Computed values

* tetragonal Na3SbS4 (space group P-421c): DFT (r2SCAN) bulk over shear modulus 2.50, longitudinal sound speed 3.55 km/s, transverse sound speed 1.81 km/s, mean sound speed 2.03 km/s, Debye temperature 212 K, minimum lattice thermal conductivity 0.49 W/(m K)
* MgZrS₃ (space group #11): DFT (r2SCAN) bulk modulus 52 GPa
* K₅Zr₂F₁₃ (space group #12): DFT (r2SCAN) nearest neighbours (Zr–F) 2.05 Å, nearest neighbours (K–F) 2.57 Å
* RbCaH3 (space group Pm-3m): DFT (r2SCAN) electron density of states mass 1.1 m_e, effective density of conduction states at 300 K 2.9e+19 per cm³, distance to the next conduction band 1.81 eV, hole mass 2.6 m_e, hole density of states mass 8.8 m_e, effective density of valence states at 300 K 6.6e+20 per cm³